Computed values

| formula | space group | case | method | result | experiment |
|---|---|---|---|---|---|
| RhSCl | P6₃mc, No. 186 | - | DFT (r2SCAN) | ρ 4.61 g/cm³; E_coh per atom 4.00 eV atom⁻¹ | - |
| Ce₂N₂Te | I4/mmm, No. 139 | - | DFT (r2SCAN) | ρ 7.08 g/cm³; energy above the lowest-energy combination of other phases -149 meV/atom; E_coh per atom 5.75 eV atom⁻¹ | - |
| NaPb2SbS4 | Fmm2 | - | r²SCAN+rVV10 | ρ 5.65 g/cm³; energy above the lowest-energy combination of other phases 14 meV/atom; E_coh per atom 3.53 eV atom⁻¹ | - |
| CaYCd₂ | Fm3̄m, No. 225 | - | DFT (r2SCAN) | ρ 5.52 g/cm³; E_coh per atom 2.47 eV atom⁻¹; DOS(EF) 0.601 per eV per atom | - |
| Li₇PS₂ | P3m1, No. 156 | - | DFT (PBE) | ρ 1.60 g/cm³; energy above the lowest-energy combination of other phases 40 meV/atom; E_coh per atom 3.15 eV atom⁻¹ | - |
| KCuO₂ | Cmcm, No. 63 | - | r²SCAN+rVV10 | ρ 3.34 g/cm³; E_coh per atom 3.87 eV atom⁻¹ | - |
| CsBeNbO₄ | F4̄3m, No. 216 | - | DFT (r2SCAN) | ρ 3.85 g/cm³; energy above the lowest-energy combination of other phases 32 meV/atom; E_coh per atom 5.95 eV atom⁻¹ | - |
| PdTe₂ | Pa3̄, No. 205 | nonmagnetic calculation | DFT (r2SCAN) | ρ 8.07 g/cm³; E_coh per atom 3.17 eV atom⁻¹; DOS(EF) 0.477 per eV per atom | PdTe2 (Cd(OH)2 (C6) type, P-3m1): density 8.3 g/cm³ (single crystal, X-ray density) |